First-principles data

DFT (PBEsol) run on cubic Nb-Rh-Co-Ga compound NbRhCoGa (F-43m, no. 216) finished: cell length a = 6.053 Å, ρ_calc = 9.716 g/cc, mean NN distance = 2.621 Å, smallest interatomic separation = 2.621 Å
DFT (PBEsol) run on orthorhombic cesium zinc silicide Cs2ZnSi (Cmcm, no. 63) finished: calculated direct band gap = 0.498 eV
non-SCC DFTB (tight binding) run on tetragonal Si2C (I-4m2, no. 119) finished: V/N = 15.4 Å^3/atom
hybrid DFT (HSE06) run on monoclinic magnesium cadmium zinc telluride MgCd2Zn3Te6 (Pm, no. 6), Ga incorporated on the Zn sublattice (site 3 of 3), sublattice concentration 1/12 (remark: doubtful) finished: total magnetization of the cell = 1 Bohr magnetons
mTASK run on hexagonal NaBC (P6_3/mmc, no. 194) finished: calculated maximum gap around the Fermi energy = 1.698 eV, calculated E_LUMO − E_HOMO = 1.698 eV
DFT (PBEsol) run on monoclinic InGa3Al4N6P2 (Cm, no. 8) finished: calculated energy gap = 0.20 eV
DFT (PBEsol) run on trigonal Fe-Co-Pd compound FeCo3Pd2 (P3m1, no. 156) finished: cell length a = 2.606 Å, lattice parameter c = 12.40 Å, ρ_calc = 10.14 g/cc, mean NN distance = 2.478 Å, smallest interatomic separation = 2.387 Å
DFT (r2SCAN) run on tetragonal Ta-Pd compound TaPd (P4/nmm, no. 129), Au incorporated on the Pd sublattice, sublattice concentration 1/16 finished: energy of substitution = 0.54 eV
DFT (PBEsol) run on tetragonal Y-Au-Ga compound YAu2Ga2 (P4/nmm, no. 129) finished: bulk modulus K = 113 GPa
optPBE-vdW run on hexagonal La-Co compound LaCo2 (P6/mmm, no. 191), Lu incorporated on the La sublattice, sublattice concentration 1/8 finished: near-Fermi-level density of states (DOS, window half-width ≈ 0.4 eV) = 1.065 states/eV per atom, spin polarization near the Fermi level = -48.36 %, total magnetization of the cell = 10.02 Bohr magnetons, maximum local spin moment = 0.746 Bohr magnetons
hybrid DFT (HSE06) run on SrNi3O4 (Pm-3n) (remark: doubtful: it includes the strain energy of another functional's geometry) finished: E_f = -1.52 eV per atom
DFT (PBEsol) run on Ba3Au4, (010) film, about 12 Å thick, with Ag for the outermost Au finished: near-Fermi-level density of states (DOS, window half-width ≈ 0.2 eV) = 0.593 states/eV per atom
DFT (r2SCAN) run on tetragonal Ba2GeTe2F2 (P-4m2, no. 115), As incorporated on the Te sublattice, sublattice concentration 1/8 finished: cell length a = 4.480 Å, lattice parameter c = 10.00 Å, mean dopant–neighbour distance over the 2 closest atoms = 2.509 Å, per-atom volume change ΔV/V0 = -2.346 %
DFT (PBEsol) run on Sr2NF, film, in (001) orientation,, thickness of about 13 Å, with substitution of the outermost F by Cl finished: ionization energy = 3.20 eV
DFT (PBEsol) run on monoclinic Mg3Se2Te (010) (Cc, no. 9), 6.5 Å thick layer finished: calculated energy gap = 2.49 eV
hybrid DFT (HSE06) run on Mg3WN3 (Cmcm), (001) surface, 11.1 Å film (remark: doubtful: it includes the strain energy of another functional's geometry) finished: γ_surf = 1.06 J m⁻²
DFT (LDA) run on monoclinic Sb3AsSe8 (Cm, no. 8) finished: direction-averaged hole mass mh (harmonic mean) = 0.224 m_e
DFT (r2SCAN) run on tetragonal Ru-Ir compound Ru4Ir5 (110) (I4/mmm, no. 139), 11.4 Å thick layer finished: near-Fermi-level density of states (DOS, window half-width ≈ 0.2 eV) = 1.132 states/eV per atom
DFT (r2SCAN) run on In7GaAs7Sb (Cm), Zn substituting for In (site 1 of 5), 1 in 14 finished: cell length a = 12.20 Å, unit-cell parameter b = 8.535 Å, lattice parameter c = 8.613 Å, mean dopant–neighbour distance over the 4 closest atoms = 2.518 Å, per-atom volume change ΔV/V0 = -1.605 %
vdW-DF run on monoclinic ordered Sc0.875Ga0.125N (C2/m, no. 12), neutral Sc vacancy (site 4 of 4), 32-atom supercell (remark: doubtful: the moment doesn't fit the electron count, so bands are partly filled on this k-mesh) finished: total magnetization of the cell = 0.610 Bohr magnetons, maximum local spin moment = 0.149 Bohr magnetons
hybrid DFT (HSE06) run on cubic Mn-Rh-Ni-Ga compound MnRhNiGa (110) (F-43m, no. 216), 8.3 Å thick layer (remark: doubtful: it includes the strain energy of another functional's geometry) finished: γ_surf = 1.75 J m⁻²
DFT (PBEsol) run on Au2CuSn3 (Cmcm), (110) surface, 8.3 Å film finished: calculated energy gap = 0.00 eV
DFT (r2SCAN) run on cubic Mo-Co-Al compound MoCo2Al (110) (Fm-3m, no. 225), 10.3 Å thick layer finished: γ_surf = 2.65 J m⁻²
HISS run on orthorhombic Sc-Ni-In-Sn compound Sc2NiIn2Sn4 (100) (Cmmm, no. 65), 4.2 Å thick layer finished: electron work function = 4.35 eV
CAM-B3LYP run on SiO2 (Ibam), Fe substituting for Si (site 2 of 2), 1 in 12 finished: calculated E_LUMO − E_HOMO = 5.100 eV, total magnetization of the cell = 4 Bohr magnetons, maximum local spin moment = 3.165 Bohr magnetons
r²SCAN+D4 run on InGaAlN3 (Cc), Hg substituting for In, 1 in 6 finished: calculated maximum gap around the Fermi energy = 1.537 eV
PET-OMat-S (machine-learned potential) run on tetragonal Y-Ti-Rh compound YTi2Rh2 (I4/mmm, no. 139), neutral Ti vacancy, 25-atom simulation cell, with respect to the elemental phases finished: defect formation energy = 2.08 eV
HISS run on Ag8Cu (R-3) finished: near-Fermi-level density of states (DOS, window half-width ≈ 0.2 eV) = 0.233 states/eV per atom
SevenNet-0 (machine-learned potential) run on monoclinic Si2AsNO (P2_1, no. 4) finished: bulk modulus K = 48 GPa
r²SCAN-L run on WSi5C5N (P1), middle pair (remark: doubtful: it includes the strain energy of another functional's geometry) finished: pairwise interaction energy ΔE_int (positive = repulsive) = -0.010 eV
rMS-RPBEl run on orthorhombic Al5NP3As (100) (Imm2, no. 44), 7.5 Å thick layer finished: γ_surf = 0.76 J m⁻²
DFT (LDA) run on SrMgPd2Ga (I-4m2), Zn substituting for Ga, 1 in 5 finished: near-Fermi-level density of states (DOS, window half-width ≈ 0.4 eV) = 0.442 states/eV per atom